Computed values

We ran r²SCAN on AlCu₂BSe₄ (I4̄) (remark: without LO-TO splitting) and found that its highest-frequency Γ mode without LO–TO splitting is 541 1/cm.